First-principles data

HSE06 predicts that Zn6CuMn (P4/mmm) (-2% biaxial strain in the (001) plane) has a lowest zone-center optical phonon frequency (negative if imaginary) of 91.83 cm^-1.